First-principles data

Within detailed balance with unit sticking on rev-vdW-DF2, HI/HfSi(210) (Si termination, lattice parameters b < c < a) (remark: this method missed its lab check on binding energies) is found to have a log10 of the rate constant for desorption in s⁻¹ at 200 °C of 7.6, a log10 of the rate constant for desorption in s⁻¹ at 300 °C of 8.8 and a log10 of the rate constant for desorption in s⁻¹ at 400 °C of 9.6.
Within detailed balance with unit sticking on rev-vdW-DF2, NiCp2 adsorbed on Ni/Si-terminated NiSi(111) (remark: this method missed its lab check on binding energies) is found to have a log10 of the rate constant for desorption in s⁻¹ at 200 °C of -0.8, a log10 of the rate constant for desorption in s⁻¹ at 300 °C of 2.6 and a log10 of the rate constant for desorption in s⁻¹ at 400 °C of 5.0.
Within detailed balance with unit sticking on optB88-vdW//rev-vdW-DF2, SiH3CH3 adsorbed on Si-terminated tetragonal WSi2(112) (remark: the same calculation in rev-vdW-DF2 missed its lab check on binding energies) is found to have a log10 of the rate constant for desorption in s⁻¹ at 200 °C of 11.1, a log10 of the rate constant for desorption in s⁻¹ at 300 °C of 11.6 and a log10 of the rate constant for desorption in s⁻¹ at 400 °C of 12.0.
SiCl<sub>3</sub>OC(CH<sub>3</sub>)(CHC(CH<sub>3</sub>)(O)) surface species on Co/Si-terminated CoSi(100) was studied in detailed balance with unit sticking on r²SCAN+rVV10//rev-vdW-DF2 (remark: the same calculation in rev-vdW-DF2 missed its lab check on binding energies; a lower, chelated state may have been missed; the slab's lower magnetic state isn't used), where its log10 of the rate constant for desorption in s⁻¹ at 200 °C equals -5.9, its log10 of the rate constant for desorption in s⁻¹ at 300 °C equals -1.5 and its log10 of the rate constant for desorption in s⁻¹ at 400 °C equals 1.6.
SiH<sub>2</sub>I<sub>2</sub>(ads) on PtSi(011) (b < a < c setting) with outermost Si layer was studied in detailed balance with unit sticking on rev-vdW-DF2 (remark: this method missed its lab check on binding energies), where its log10 of the rate constant for desorption in s⁻¹ at 200 °C equals 11.2, its log10 of the rate constant for desorption in s⁻¹ at 300 °C equals 12.1 and its log10 of the rate constant for desorption in s⁻¹ at 400 °C equals 12.7.
Within detailed balance with unit sticking on rev-vdW-DF2, CH<sub>3</sub>NH<sub>2</sub>* on Ru(10-11) (remark: this method missed its lab check on binding energies) is found to have a log10 of the rate constant for desorption in s⁻¹ at 200 °C of 2.2, a log10 of the rate constant for desorption in s⁻¹ at 300 °C of 4.6 and a log10 of the rate constant for desorption in s⁻¹ at 400 °C of 6.2.
BH2Cl adsorbed on Co(0001) was studied in detailed balance with unit sticking on rev-vdW-DF2 (remark: this method missed its lab check on binding energies), where its log10 of the rate constant for desorption in s⁻¹ at 200 °C equals -4.1, its log10 of the rate constant for desorption in s⁻¹ at 300 °C equals -0.5 and its log10 of the rate constant for desorption in s⁻¹ at 400 °C equals 2.1.
Within detailed balance with unit sticking on RPBE//rev-vdW-DF2, Cu(iPr-amd) adsorbed on Al-terminated θ-CuAl2(001) (iPr-amd: N,N'-diisopropylacetamidinate) (remark: the same calculation in rev-vdW-DF2 missed its lab check on binding energies) is found to have a log10 of the rate constant for desorption in s⁻¹ at 200 °C of -9.6, a log10 of the rate constant for desorption in s⁻¹ at 300 °C of -4.5 and a log10 of the rate constant for desorption in s⁻¹ at 400 °C of -0.9.
AlH2(CH2CHCH2) adsorbed on Al/Ir-terminated IrAl(110) was studied in detailed balance with unit sticking on r²SCAN+rVV10//rev-vdW-DF2 (remark: the same calculation in rev-vdW-DF2 missed its lab check on binding energies; a bond is so stretched that an adsorbate may be little more than its pieces), where its log10 of the rate constant for desorption in s⁻¹ at 200 °C equals -27.3, its log10 of the rate constant for desorption in s⁻¹ at 300 °C equals -19.6 and its log10 of the rate constant for desorption in s⁻¹ at 400 °C equals -14.2.
CH3CCCCH adsorbed on Mo(110) was studied in detailed balance with unit sticking on RPBE//rev-vdW-DF2 (remark: the same calculation in rev-vdW-DF2 missed its lab check on binding energies), where its log10 of the rate constant for desorption in s⁻¹ at 200 °C equals -25.6, its log10 of the rate constant for desorption in s⁻¹ at 300 °C equals -17.9 and its log10 of the rate constant for desorption in s⁻¹ at 400 °C equals -12.4.
adsorbed CH<sub>3</sub>CHO on Si-terminated CoSi<sub>2</sub>(111) was studied in detailed balance with unit sticking on optB88-vdW//rev-vdW-DF2 (remark: the same calculation in rev-vdW-DF2 missed its lab check on binding energies), where its log10 of the rate constant for desorption in s⁻¹ at 200 °C equals 7.4, its log10 of the rate constant for desorption in s⁻¹ at 300 °C equals 9.2 and its log10 of the rate constant for desorption in s⁻¹ at 400 °C equals 10.5.
Within detailed balance with unit sticking on RPBE//rev-vdW-DF2, AlH(CH<sub>3</sub>)F on Al-terminated γ-TiAl(110) (remark: the same calculation in rev-vdW-DF2 missed its lab check on binding energies) is found to have a log10 of the rate constant for desorption in s⁻¹ at 200 °C of 4.7, a log10 of the rate constant for desorption in s⁻¹ at 300 °C of 6.9 and a log10 of the rate constant for desorption in s⁻¹ at 400 °C of 8.4.